Calculated properties

CdMg3Te4 in P-43m, Ge_{Cd}, ordered alloy by r²SCAN+rVV10 with HSE06 band edges -> no-phonon line energy for electron trapping by the defect in charge state +1 1.68 eV, dFC (electron capture, initial charge state +1) 0.30 eV, mean phonon energy ħω for electron capture at q = +1 23 meV, Huang–Rhys factor S (lower bound, electron capture, q = +1) 12.8, classical energy barrier to non-radiative electron capture by the defect in charge state +1 1.59 eV, photoluminescence linewidth at 300 K for recombination of a conduction-band electron with the defect in charge state +1 0.30 eV
SiMe3(NMe2) adsorbed on α-quartz SiO2(10-10) with 7.6 vicinal silanols per nm², coverage 0.76 per nm², reacted: SiC5H16N (with H from the surface, unbound) by HSE06-D3//r²SCAN+rVV10 (remark: the same calculation in r2SCAN+rVV10 missed its lab check; other products may be lower) -> reactive adsorption energy from the gas (negative if exothermic) -1.00 eV
4H-CSi, C_{Si}-Si_{C} associate, lowest-energy structure taken separately for each charge by DD-r²SCAN (remark: not checked against measurements) -> (+1/0) donor level above the valence band 0.60 eV, rate of change with pressure of ET − EV for the (+1/0) level 6 meV/GPa, shift per unit pressure of the (+1/0) trap depth measured from the conduction band edge, EC − ET -3 meV/GPa
Si(111), with one F on each top Si atom, etch step (*Si)SiF3 + Cl(g) → *Si• + SiClF3(g) (Cl• breaking the last Si-Si back bond; once the site has reacted with 2 F2), 1.15 nm² cell by RPBE//r²SCAN+rVV10 (remark: not checked against measurements; an adsorbed atom starts beneath the surface; its electronic state is in doubt) -> desorption energy of the volatile product -0.28 eV
C in Fd-3m, Na on C's site, charge 0, spin 3/2, about Td symmetry, nucleus: Na with 12 C at 1.90 to 2.57 Å, part of the defect, 1.9 Å from the atom with the most spin by DD-PBE0 on HSE06 geometries (remark: the isotropic part lacks core polarization) -> isotropic hyperfine constant A_iso of ²³Na -34.5 MHz, axial component (A∥ − A_iso)/2 of the sodium-23 hyperfine tensor 0.00 MHz
rutile SnO2 in P42/mnm, S on O's site, net spin 1 μB at charge +5 and 0 μB at charge +4 by DD-r²SCAN (remark: one charge is never the lowest (negative U); the same atoms are lower as another defect; it has rearranged away from the named sites; an unsure charge correction; such values missed their lab check) -> photoluminescence linewidth at 0 K for recombination of a conduction-band electron with the defect in charge state +5 0.44 eV
the aqueous cleavage of the B-N bond of B(OH)2-NHBH2 (a cluster model of boron nitride) by water, 3 further explicit waters, in pure water, associative path by ωB97M-V/SMD//B3LYP-D4 (remark: this method missed its lab check; in ωB97M-V/SMD it lies below a neighboring minimum, so is no barrier from that side) -> Gibbs free energy change from the isolated reactants to transition state 3 (boron–nitrogen bond scission) at 25 °C 63.1 kJ mol⁻¹
H_i close to the Si(001)–Al2O3 boundary, 1.0 Å into the amorphous Al2O3 from interface 2, the lower (001) face of Si against Al2O3, bonded to 1 O at charge +1, bonded to 1 Si at charge -1, Fermi level at the VBM of Si, against H2 molecules by r²SCAN (remark: one site in one model; its depth differs with its charge; not checked against measurements) -> ΔHf (q = -1) 0.99 eV
the gas-phase dissociative ionization e⁻ + NbO(OH)(OiPr)2 → Nb(OH)(OiPr)2 + O⁺ + 2 e⁻ by PBE0-D3(BJ)//ωB97X-D3(BJ) (remark: not checked against measurements; a ground state's spin is unsure) -> thermodynamic energy threshold E_thr at 0 K 21.57 eV
reaction CH4* → CH3* + H* on Ni/Si-terminated NiSi(111) precovered with 5.2 CH3 per nm², cell cross-section 1.16 nm^2 by harmonic transition-state theory on rev-vdW-DF2 (remark: this method missed its lab check on clean surfaces' barriers) -> log10 of the forward rate constant in s⁻¹ at 200 °C -6.0, log10 of the forward rate constant in s⁻¹ at 300 °C -3.1, log10 of the forward rate constant in s⁻¹ at 400 °C -1.1, log10 of the site-normalized backward rate constant in s⁻¹ at unit coverages, 300 °C 7.2, log10 of the probability of reaction per impinging gas molecule at 300 °C, provided the layer does not block it -14.8
α-Al2O3 in R-3c, C_{O}, M_tot = 1 μ_B at q = -1, M_tot = 0 μ_B at q = -2, metastable state at q = -1 by HSE (remark: from an extrapolated curve; such barriers missed their lab check, and real ones can be far lower) -> height of the crossing point above the initial-state minimum in the configuration coordinate diagram, hole capture at q = -2 1.72 eV
gaseous Mo(C6H6)(CO), name: (benzene)(carbonyl)molybdenum by binary-encounter-Bethe (BEB) theory on G0W0 levels//ωB97X-D3(BJ) (remark: not checked against measurements) -> peak value of the total electron ionisation cross-section Q_ion 25.9 Å², incident electron energy at maximum ionization cross section 69 eV
gas-phase ligand exchange MoOF4 + CH3CH(CH3)OH → MoO(CH3CH(CH3)O)F3 + HF by transition-state theory with Eckart tunneling on PW6B95-D3(BJ)//ωB97X-D3(BJ) (remark: the same calculation in ωB97M-V missed its lab check on rates) -> common logarithm of the high-pressure limiting rate coefficient in cm³ molecule⁻¹ s⁻¹ at 100 °C -15.8, common logarithm of the high-pressure limiting rate coefficient in cm³ molecule⁻¹ s⁻¹ at 200 °C -15.6, common logarithm of the high-pressure limiting rate coefficient in cm³ molecule⁻¹ s⁻¹ at 300 °C -15.5, common logarithm of the high-pressure limiting rate coefficient in cm³ molecule⁻¹ s⁻¹ at 400 °C -15.4
the reaction RhF6* → RhF5* + F* on Al/Rh-terminated RhAl(110) precovered with 4.0 C2H5 per nm², 1.01 nm² cell by RPBE//rev-vdW-DF2 (remark: the layer rearranges into a higher form than its reference, and a lower one may exist; any barrier to entering the layer is left out; the top lies below the separated reactants or products) -> apparent activation barrier, referenced to the gas-phase reactant -4.74 eV
hexagonal La2O3 in P-3m1, N_{O}-Si_{La} associate, charge 0, at a 4-fold site of O, C1 but nearly Cs symmetry, local vibrational mode: the highest of 5, mainly a stretch of Si-N by r²SCAN -> KE(defect N)/KE(mode) 0.64, KE(defect Si)/KE(mode) 0.33, vibration angle of the defect's N atom with respect to the c-axis 78 degrees
gaseous InI2, name: indium diiodide by binary-encounter-Bethe (BEB) theory on G0W0 levels//ωB97X-D3(BJ) (remark: not checked against measurements) -> total electron impact ionisation cross-section at 70 eV 15.4 Å², total electron impact ionisation cross-section at 100 eV 14.2 Å², total electron impact ionisation cross-section at 200 eV 10.6 Å², total electron impact ionisation cross-section at 500 eV 6.02 Å², total electron impact ionisation cross-section at 1000 eV 3.62 Å²
wurtzite GaN in P63mc, B on Ga's site next to In on Ga's site, in its lowest form at each charge by HSE (remark: not checked against measurements) -> trace of the relaxation volume tensor for q = +1, EF at the VBM 0.9 Å³, relaxation volume for q = +1, EF at the CBM 7.0 Å³, linear strain dependence of the formation energy under in-plane biaxial tension on (001), defect charge +1, Fermi level pinned at the valence band edge 75 meV/%, strain sensitivity of the defect formation energy under [100] uniaxial tensile stress, signed minimum over orientations (q = +1, Fermi level at VBM) 10 meV/%, strain coefficient of the formation energy (tension positive) for uniaxial loading along [100] with free lateral relaxation, most positive over orientations, charge +1, Fermi level at EV 33 meV/%
N dangling bond bonded to three Ga, close to the interface of SiO2 on polar Al0.25Ga0.75N faces, 1.0 Å into the Al0.25Ga0.75N from interface 2, the N face, (000-1), of Al0.25Ga0.75N against SiO2, total charge 0, reaction: N-H + H′2 → N-H′ + HH′ by r²SCAN+rVV10 + transition-state theory with a kT/h prefactor (remark: one path at one site in one model; not checked against measurements) -> log10 kf (kf in s⁻¹, ZPE-corrected) at 125 °C -30.5, log10 kf (kf in s⁻¹, ZPE-corrected) at 400 °C -12.6, log10 of the ZPE-corrected reverse rate constant in s⁻¹ at 125 °C -30.5, log10 of the ZPE-corrected reverse rate constant in s⁻¹ at 400 °C -12.6
wurtzite AlN in P63mc, Sc_{Al}-N_{i} associate, charge +1, spin 1, about Cs symmetry, nucleus: Al with 4 N at 1.86 to 1.94 Å, 4.41 Å from the atom with the most spin by HSE (remark: the isotropic part lacks core polarization) -> ²⁷Al isotropic hyperfine coupling constant 2.87 MHz, b(²⁷Al) = (A∥ − A_iso)/2 0.49 MHz
Hf_B in free-standing monolayer h-BN by HSE (remark: the conduction band edge is a weakly bound state; such values missed their lab check) -> (+1/0) donor level below the conduction band 3.75 eV
amorphous La2Hf2O7, reaction La-O + NH3 → La-NH2 + H-O of one molecule with one La-O bond, at one 2.57 Å bond picked as typical, with the attacked La bonded to 6 O, and the leaving O to 4 La at angles of 97°, 98° and 146° to the bond by r²SCAN+rVV10 (remark: a learned potential made the glass; other bonds change too; the attacked bond doesn't fully break) -> zero-point energy correction to the reaction energy (relative to the free gas and the empty glass) 0.08 eV
dissociation of adsorbed Si2H6 into SiH3SiH2* and H* on Si-terminated WSi2(112) (tetragonal phase) bearing 9.6 CO per nm², cell cross-section 1.24 nm^2 by harmonic transition-state theory on rev-vdW-DF2 (remark: this method missed its lab check on clean surfaces' barriers; the layer has a lower arrangement that the search missed; the surface itself rearranges; counts from the reactant's rearranged layer; the search may have missed a lower arrangement of the layer; may include a further rebuilding of the surface; the layer is metastable) -> log10 of the probability of reaction per impinging gas molecule at 300 °C, provided the layer does not block it -15.7
sphalerite TeZn, P_{Te}-V_{Te} associate, charge +1, Cs symmetry, local vibrational mode: the 2nd highest of 4 by r²SCAN -> KE(defect P)/KE(mode) 0.81, fraction of the mode's kinetic energy on a Zn atom 2.32 Å from the defect's P atom (larger fraction of 2 such atoms) 0.09, squared amplitude of the normalised mass-weighted eigenvector on a Zn atom 2.32 Å from the defect P, smaller of 2 such values 0.09, angle between ⟨110⟩ and the displacement of the defect P atom 0 degrees
Rh(100) with adsorbed CCHCHCHCO by rev-vdW-DF2 -> nearest-neighbour C_ads–Rh_surf distance 1.97 angstrom, nearest-neighbour O_ads–Rh_surf distance 2.22 angstrom, longest carbon-carbon bond length in the adsorbate 1.47 angstrom, longest C-H bond length in the adsorbate 1.10 angstrom, C–O bond length in the adsorbate 1.32 angstrom
bare θ-TaN(0001), Ta termination, ordered monolayer of the amine C10H6F17N (R-NH2 → RNH2*, R = 1H,1H,2H,2H-perfluorodecyl) by BEEF-vdW on rev-vdW-DF2 geometries (remark: not checked against measurements; the uncoated surface has a lower, rebuilt form; a small difference, which magnifies errors) -> energy change per molecule added on taking the packing density from 2.69 to 3.36 per nm² (negative if energy is released) -2.7 eV, energy change per molecule added on taking the packing density from 3.36 to 3.84 per nm² (negative if energy is released) -1.4 eV
non-crystalline In-Ga oxide of metal composition In:Ga = 1:2, 48 Ga atoms, non-defective cell, melt-quench realization 8 by HSE06 on r²SCAN geometries (remark: such values missed their lab check; a learned potential made the glass) -> ⁷¹Ga C_Q magnitude averaged over all sites 17.5 MHz, average absolute nuclear quadrupole coupling constant (C_Q) of ⁷¹Ga for the 31 sites with 4-fold oxygen coordination 16.8 MHz, average absolute nuclear quadrupole coupling constant (C_Q) of ⁷¹Ga for the 15 sites with 5-fold oxygen coordination 19.5 MHz
a single Ag adatom on Al(111) under 3% of biaxial compression by r²SCAN+rVV10 (remark: not checked against measurements) -> Ed (hopping, easiest direction) 0.069 eV
bare m-HfO2(-111) surface, recoil ejection of Hf from the surface, kick 25° from the outward normal at a random open azimuth to the Hf atom, which has 6 Hf-O bonds to the surface and lies 0.91 Å below the highest atom, 1.31 nm² cell at 0 K, one trajectory after a recoil of 28.91 eV, the departing fragment being the kicked atoms with any ligands that hung on them, less any that have broken away by r²SCAN molecular dynamics (remark: may be off, as the trajectory didn't conserve energy well) -> M_frag (atomic spheres) at 94.41 fs 0.00 μ_B, M_frag (atomic spheres) at 120 fs 0.00 μ_B, M_frag (atomic spheres) at 152.74 fs 0.00 μ_B, M_frag (atomic spheres) at 186.73 fs 0.00 μ_B, M_frag (atomic spheres) at 218.57 fs 0.00 μ_B, M_frag (atomic spheres) at 260.73 fs 0.00 μ_B
gas-phase dissociative ionization e⁻ + Sb(SiMe3)Cl2 → Sb(SiMe3)Cl + Cl⁺ + 2 e⁻ by CCSD(T)//ωB97X-D3(BJ) (remark: not checked against measurements) -> thermodynamic energy threshold E_thr at 0 K 16.22 eV
WH2F4 + SiH4 → WH3F3 + SiH3F (gas-phase ligand exchange) by ωB97X-D3(BJ) -> length of the reacting W–F bond in the first reactant 1.86 angstrom, Mayer's bond order for the reacting tungsten-fluorine bond in the first-listed reactant 1.04, Hirshfeld partial charge on the W atom of the first reactant 0.83 e, length of the reacting Si–H bond in the second reactant 1.48 angstrom, Si-H Mayer BO (reacting bond, reactant 2) 0.96, Hirshfeld charge on Si in the second reactant 0.29 e
the aqueous conversion of [Ge(C6H5O)(OH)3(H2O)] (trigonal bipyramidal, singlet, ligand bound by 1 phenolic O) to [Ge(C6H5O)(OH)3] (tetrahedral, singlet, ligand bound by 1 phenolic O), balanced by liquid water; ligand, in any protonation state: phenolate by r²SCAN-D4/SMD//B3LYP-D4 with no outer waters (remark: not checked against measurements) -> ΔG° at 25 °C -13.9 kJ mol⁻¹
reactant complex (RC) for the ligand-exchange reaction GeCl(CH3)3 + Al(CH3)3 → Ge(CH3)4 + Al(CH3)2Cl in the gas phase, total electron spin 0 by ωB97X-D3(BJ) -> germanium–chlorine distance for the bond that the reaction cleaves 2.23 angstrom, Mayer bond order for the germanium–chlorine bond that undergoes cleavage in the reaction 0.78, aluminum–carbon distance for the bond that the reaction cleaves 1.97 angstrom, Mayer bond order for the aluminum–carbon bond that undergoes cleavage in the reaction 1.02, r(Ge–C) for the bond made in the reaction 3.91 angstrom, Mayer bond order for the germanium–carbon bond established in the course of the reaction 0.00